Compound; Symmetry; Method; Remark; Formation enthalpy [eV per atom]
MgRuIrGe; F-43m; r2SCAN meta-GGA; -; -0.33
BiAlO₂S; P4mm; GGA-PBEsol; -; -1.73
KSnHI₂; P2₁/m; rVV10; -; -0.87
ZrRhNiCu; Pmmm; OFR2; -; -0.49
Cs2TlIrCl6; Fm-3m; HSE06 hybrid DFT; -; -1.37
HgCdC4N4S4; I-4; vdW-DF3-opt1; -; 0.14
ordered Ta₀.₅Nb₀.₅Ni₃; Cmmm; BEEF-vdW; -; -0.32
Ti₃WC₂As₂; P3m1; rSCAN; doubtful: it includes the strain energy of another functional's geometry; -0.85